Simulation summary

LDA gives a nanosheet of Br3Cl3Cr2 in R3, rhombohedral (layer number N = 1) a largest atomic spin magnetic moment of 2.996 Bohr magnetons.
SevenNet-0 (machine-learned potential) gives Cd3Mg2O6Zn in Cm, monoclinic a polycrystalline transverse sound velocity of 2.358 km/s and an elastic-constant Debye temperature TD of 324.8 K.
PBEsol predicts that the (110) surface of Nb in Im-3m (4.7 Å film) (remark: doubtful: it includes the strain energy of another functional's geometry) has an E_surf of 2.32 J/m2. In the lab, Nb (Im-3m) shows a mean surface energy of 2.1 J/m² (high temperature, printed temperature unit doubtful).
PBEsol gives Er substituting for Ti in TiO2 in P6222 (1 in 9) a lattice constant a of 5.766 angstrom, a cell parameter along the c axis of 6.341 angstrom, an average of the 4 shortest interatomic distances from the doping site of 2.044 angstrom and a per-atom volume change ΔV/V0 of 3.975 %.
PBEsol predicts that a neutral missing W atom in MoSi4W in P21/m, monoclinic (24-atom cell, μi = μi(pure element)) has an E_f of 3.34 eV.
PET-MAD-S 1.6 (machine-learned potential) predicts that GaAlAsP in I212121 has an atomic volume of 21.6 Å³/atom.
PBE predicts that ferroelectric LiNbO3 in R3c, rhombohedral has a lattice constant a of 5.183 angstrom and a cell parameter along the c axis of 14.00 angstrom. In experiments on LiNbO3 (R3c), a = 5.147, c = 13.856 Å (hexagonal axes).
HSE06@PBE predicts that a (11-20) slab of HgS2Zn in P3m1, trigonal (3.9 Å thick film) has a valence band maximum below the vacuum level of 6.80 eV.
PBE gives a neutral Bi-on-Te antisite (site 2 of 3) in a sheet of BiSb3S3Te3 (20-atom cell) (remark: doubtful) a total spin moment ms of the cell of 0.225 Bohr magnetons and a largest atomic spin magnetic moment of 0.018 Bohr magnetons.
LDA predicts that a (001) slab of bridgmanite (MgO3Si) in Pnma, orthorhombic (7.1 Å thick film) has a calculated band gap of 3.47 eV. When bulk MgO3Si (enstatite, Pbca) is measured, the band gap is 8.8 eV (300 K, normal-incidence specular reflectance).
HSE06 predicts that a (110) slab of zinc blende GaN in F-43m, cubic (9.7 Å thick film) has a valence band maximum below the vacuum level of 6.55 eV. As measured, GaN (P63mc) has an ionisation energy of 7.5 eV (p-type; sum of electron affinity and band gap).
PBEsol+D3 predicts that BiSbSeTe2 in R3m, rhombohedral has an atomic volume of 29.6 Å³/atom.
PBE gives a (11-20) slab of CGeSi2 in R3m, rhombohedral (6.7 Å thick film) (remark: doubtful: it includes the strain energy of another functional's geometry) an E_surf of 0.47 J/m2.
PET-OMAD-S (machine-learned potential) gives a (0001) slab of InMo3Te3 in P63/m, hexagonal (6.8 Å thick film) an E_surf of 0.90 J/m2.
PBEsol gives Na substituting for Ca in Ca2AuAs in Immm (under -3% of biaxial strain in the (110) plane (on the ordered crystal's own axes), 25% Na) a lattice constant a of 4.904 angstrom, a lattice parameter b of 5.072 angstrom, a cell parameter along the c axis of 6.936 angstrom, an average of the 14 shortest interatomic distances from the doping site of 3.239 angstrom and a per-atom volume change ΔV/V0 of -1.582 %.
PBEsol predicts that a (11-20) slab of CaPbTe2 in R-3m, rhombohedral (4.5 Å thick film) has an E_surf of 0.36 J/m2.
optB86b-vdW predicts that a nanosheet of 3R-MoSSe (4-layer stack) (remark: doubtful) has an electron work function of 5.89 eV.
PBEsol predicts that Fe incorporated on the Ti sublattice in CNTiV in R3m, rhombohedral (1 in every 7 substituted) has a density of states within about 0.4 eV of the Fermi energy of 0.473 states/eV per atom, a spin polarization ratio near the Fermi energy of 1.57 % and a largest atomic spin magnetic moment of 1.942 Bohr magnetons.
PBEsol predicts that the (100) surface of β-tin-type InSb in I-4m2 (8.7 Å film) has a density of states within about 0.2 eV of the Fermi energy of 0.409 states/eV per atom.
PBEsol predicts that a (11-20) slab of AsGePZn in R3m, rhombohedral (3.9 Å thick film) has an E_surf of 0.58 J/m2.
PBEsol predicts that a (11-20) slab of In3SSeTe in P3m1, trigonal (4.1 Å thick film) has an avg. NN distance rNN of 2.677 angstrom, a film thickness (nucleus to nucleus) of 2.962 angstrom and a shortest interatomic distance of 2.508 angstrom.
PBE predicts that a (11-20) slab of anti-CdI2-type Ag2F (4.4 Å thick film) has an electron work function of 4.37 eV.
SCAN predicts that AuGe2PdSr in F222, orthorhombic has a density of states within about 0.4 eV of the Fermi energy of 0.431 states/eV per atom.
PBEsol predicts that a neutral missing Fe atom in AlFeLa2O6 in R-3, rhombohedral (40-atom cell, μi = μi(pure element)) (remark: doubtful) has an E_f of 2.45 eV.
LDA gives N substituting for O (site 2 of 4) in HfZrO4 in P21 (6.25% N) a total spin moment ms of the cell of 1 Bohr magnetons and a largest atomic spin magnetic moment of 0.553 Bohr magnetons.
PBEsol gives a neutral missing Ge atom in GeSi in P63/mmc, hexagonal (Ge-rich limit, 32-atom supercell) an E_f of 3.05 eV.
r2SCAN predicts that a neutral As vacancy in RhNiAs in P4/nmm (24-atom cell, from the pure elements) has an E_f of 3.77 eV.
PBEsol predicts that Ge substituting for Al in Ga3AlAs3Sb in Pm (1 in 4) (remark: doubtful) has an energy of substitution of 1.11 eV.
PBEsol gives a (111) slab of L12 InLa3 in Pm-3m, cubic (14.7 Å thick film) (remark: doubtful: it includes the strain energy of another functional's geometry) an E_surf of 0.95 J/m2.
PBE gives Fe substituting for Co in Co2NiSi6 in P-3m1 (12.5% Fe) a lattice constant a of 3.794 angstrom, a cell parameter along the c axis of 9.347 angstrom, an average of the 8 shortest interatomic distances from the doping site of 2.312 angstrom and a per-atom volume change ΔV/V0 of 0.141 %.
PBE+D3(BJ) predicts that a neutral S vacancy (site 1 of 3) in Ta2PdS6 in C2/m (27-atom cell) has an average outward relaxation of the first-neighbor shell around the defect of 0.139 angstrom and a greatest distance moved by any host atom of 0.264 angstrom.
PBE gives Ni2RuSi6 in Immm, orthorhombic a density of states within about 0.2 eV of the Fermi energy of 0.243 states/eV per atom, a polycrystalline shear modulus in the Voigt-Reuss-Hill approximation of 53.50 GPa and a Hill-averaged Young's modulus of 143.8 GPa.